Computed values

A bismuth atom occupying a polonium lattice site in Cs2PoCl2Br4 (I4/mmm) (1 of 4 replaced) was studied in N12, where its theoretical largest energy gap near the Fermi level equals 2.425 eV and its theoretical HOMO-LUMO energy gap ΔEHL equals 0.124 eV.
Within PET-OMat-S (machine-learned potential), Al4Co3 (R-3m) is found to have a lowest Γ-point phonon frequency excluding acoustic modes (imaginary reported as negative) of 147.1 cm-1.
Within DFT-r2SCAN, a copper atom occupying a silicon lattice site in pyrite-type SiN2 (1 of 8 replaced) is found to have a total magnetization of the cell of 1 μ_B and a largest atomic spin magnetic moment of 0.448 μ_B.
Within HISS, Au2CuBa4 (C2/m) is found to have a cell volume per atom of 41.4 Å³/atom.
Within DFT-r2SCAN, a GaYb(110) slab (Pm-3m) (d_slab = 10.0 Å) (remark: doubtful: two programs disagree under PBEsol) is found to have a N(E) within ~0.2 eV of EF of 0.526 states/eV per atom.
a PtRu(110) slab (P4/nmm) (d_slab = 3.8 Å) was studied in DFT-r2SCAN, where its average nearest-neighbor distance equals 2.509 angstrom, its slab thickness between the outermost nuclei equals 1.977 angstrom and its shortest interatomic distance equals 2.429 angstrom.
Within MACE-MPA-0 (machine-learned potential), an Al2CuRu(110) slab (Fm-3m) (d_slab = 8.4 Å) is found to have a γ_surf of 1.40 J/m^2.
Within PBEsol+SOC, the neutral cobalt vacancy in NiCoCuO4 (Imma) (28-atom supercell) (remark: doubtful) is found to have a total magnetization of the cell of 2.967 μ_B.